DFT results

Formula; Case; Functional; Remark; Size of the quadrupole coupling C_Q of ¹⁷O (mean over the 8 sites where it's bonded to 2 In and 1 Ga) [MHz]; Size of the quadrupole coupling C_Q of ¹⁷O (mean over the 5 sites where it's bonded to 2 In, 1 Ga and 1 Zn) [MHz]; Size of the quadrupole coupling C_Q of ¹⁷O (mean over the 3 sites where it's bonded to 3 In) [MHz]; Size of the quadrupole coupling C_Q of ¹⁷O (mean over the 3 sites where it's bonded to 1 In and 2 Ga) [MHz]; Size of the quadrupole coupling C_Q of ¹⁷O (mean over the 4 sites where it's bonded to 1 In, 1 Ga and 1 Zn) [MHz]; Size of the quadrupole coupling C_Q of ¹⁷O (mean over the 16 sites where it's bonded to 1 In, 1 Ga and 2 Zn) [MHz]
a-InGaZnO4; O atom (of those within 4 Å) whose 1s level changes most at interstitial H (charge -1); DFT (r2SCAN); "such values missed their lab check; a learned potential made the glass; some sites aren't minima in HSE06; some sites include a lasting rearrangement of the glass; most sites probably have a lower form"; 4.61; 3.34; 5.18; 4.94; 4.12; 2.49